Calculated properties

At the transition-state theory on rev-vdW-DF2//r2SCAN+rVV10 level, the reaction Si-H* + HfCl4 → Si-HfCl3* + HCl on H-passivated 4H-SiC(0001) with one H atom per top-layer Si (cell footprint 0.98 nm², gas pressure set to 10 Pa) (remark: this method missed its lab check on sticking probabilities; on the hexagonally stacked one of this polytype's two terraces; with estimated vibrations) shows a log10(net TOF / s⁻¹) at 150 °C, without competing reactions of -30.0, a log10(net TOF / s⁻¹) at 250 °C, without competing reactions of -24.3, a log10(net TOF / s⁻¹) at 350 °C, without competing reactions of -20.5 and a log10(net TOF / s⁻¹) at 450 °C, without competing reactions of -17.7.